1. a free-standing (011) film of 8 cation layers cut from polar orthorhombic (Pca21) ZrO2, polar axis c, with 1 × (O replaced by N on the positive face and H⁺ added on the negative face) per 38 Å² cell: r²SCAN+rVV10 (remark: not checked against measurements) polar displacement in the film's middle as a share of the bulk's (along the bulk's direction) 102 %, polar displacement of the cations relative to the anions in the film's middle (in-plane magnitude) 0.209 Å, polar displacement of the cations relative to the anions in the film's middle (toward the positive face) 0.209 Å
2. unsupported 8-cation-layer (110) slab cleaved from ferroelectric o-HfO2 (Pca21), polar c axis, coverage of 1 NH3 per 36 Å² on each face: r²SCAN+rVV10 (remark: not checked against measurements) polar displacement in the film's middle as a share of the bulk's (along the bulk's direction) 92 %, polar displacement of the cations relative to the anions in the film's middle (in-plane magnitude) 0.264 Å, polar displacement of the cations relative to the anions in the film's middle (out-of-plane magnitude) 0.001 Å
3. unsupported 3-cation-layer (111) slab cleaved from ferroelectric o-Hf0.5Zr0.5O2 (Pca21), polarization along the c axis, alternating Hf/Zr layers, OH⁻ added to the positive side and H⁺ to the negative side, 1 of each per 45 Å² surface cell: r²SCAN+rVV10 (remark: not checked against measurements) polar displacement in the film's middle as a share of the bulk's (along the bulk's direction) 108 %, polar displacement of the cations relative to the anions in the film's middle (in-plane magnitude) 0.251 Å, polar displacement of the cations relative to the anions in the film's middle (toward the positive face) 0.189 Å